Calculated properties

PW91 predicts that the Bi_Se defect (site 4 of 4) in CdMn₃Se₄ (P3m1, #156) (6.25% Bi-doped, under +2.4% (0001) epitaxial strain) has a net spin moment of the cell of 59 μB and a largest spin moment on one atom of 4.653 μB.
DFT-PBEsol predicts that TiTaRu4Al2 (R-3m) has a lowest optical phonon at the zone centre (negative if imaginary) of 130.8 cm⁻¹.
DFT-r2SCAN predicts that the (11-20) surface of Pb2SSe (R-3m) (6.4 Å film) has a work function of 4.33 eV.
DFT-PBE gives a (010)-oriented surface of CSi₂ (C2/m, #12) (6.5 Å slab) a work function of 4.63 eV.
DFT-PBE predicts that a (001)-oriented surface of Na₃HF₂ (C2/m, #12) (19.0 Å slab) has an electron affinity of 0.75 eV.
DFT-PBE gives Sr4Te3Se (Pm-3m) (remark: doubtful: it includes the strain energy of another functional's geometry) an energy of mixing from SrTe and SrSe in the Fm-3m structure of 26.95 meV/atom.
DFT-PBEsol predicts that TaNb₃ (Fm3̄m, #225) has a calculated band gap of 0.00 eV.
DFT-PBEsol gives Ge₃Si (P6₃mc, #186) a lattice constant a of 3.964 Å and a lattice constant c of 13.02 Å.